PBEsol predicts that YAu4Ag2 in I4/mmm (-2% biaxial strain in the (001) plane) has a density of states within about 0.2 eV of the Fermi level of 0.516 states/eV per atom, an energy relative to the unstrained cell of 9.242 meV/atom and a mean in-plane stress, positive in tension of -4.188 GPa.

r²SCAN gives Cu2NiCo2 in No. 12 (uniaxial strain ε = +1% along [010]) a net moment of 0.87 μB per atom.

PBEsol predicts that Ir7Ni in No. 139 has an elastic constant C33 of 576.1 GPa, an elastic constant C44 of 236.5 GPa, a Poisson's ratio (Hill average) of 0.263, a longitudinal speed of sound in a polycrystal of 5.473 km/s, a transverse speed of sound in a polycrystal of 3.106 km/s and an elastic Debye temperature of 429.8 K.

r2SCAN+rVV10 gives YNiCu in Pmma a volume of 17.5 Å³ per atom.